DFT results

Task: estimate the HSE06 result for Ta4AlW5 (space group P4/mmm) (+2.4% biaxial strain in the (100) plane).
Answer: calculated band gap 0.00 eV